Computed values

Q: What does r2SCAN meta-GGA give for monoclinic Ba4TeSI2 [P2/m, monoclinic]?
A: The cell parameter a is 8.358 angstrom, the b lattice parameter is 4.788 angstrom, the c lattice constant is 8.554 angstrom, the ρ_calc is 4.931 g/cm^3 and the mean nearest-neighbour (NN) spacing is 3.314 angstrom.

Q: What does r2SCAN meta-GGA give for stannite Cu2ZnGeTe4?
A: The cell parameter a is 6.025 angstrom, the c lattice constant is 11.99 angstrom, the ρ_calc is 5.919 g/cm^3, the mean nearest-neighbour (NN) spacing is 2.580 angstrom, the d_min(Cu–first shell) is 2.554 angstrom and the maximum first-shell bond length around copper is 2.554 angstrom.
As measured, it has a = 5.999 Å (reported as stannite, Cu/Zn disorder likely, X-ray diffraction) and a density of 6.067 g/cm³ (stannite, 300 K, X-ray).

Q: What does r²SCAN+D3(BJ) give for trigonal TiSn2NbSe8 [P3m1, trigonal] (-1% biaxial strain in the (0001) plane)?
A: The cell parameter a is 3.646 angstrom, the c lattice constant is 24.83 angstrom, the ρ_calc is 5.868 g/cm^3, the mean nearest-neighbour (NN) spacing is 2.631 angstrom, the d_min(Se–first shell) is 2.569 angstrom and the maximum first-shell bond length around selenium is 2.665 angstrom.

Q: What does r²SCAN+D3(BJ) give for PtSn2Nb2S10 [P-3m1] (at 6 GPa)?
A: The cell parameter a is 3.470 angstrom, the c lattice constant is 26.70 angstrom, the ρ_calc is 5.599 g/cm^3, the mean nearest-neighbour (NN) spacing is 2.465 angstrom, the d_min(Sn–first shell) is 2.506 angstrom and the maximum first-shell bond length around tin is 2.506 angstrom.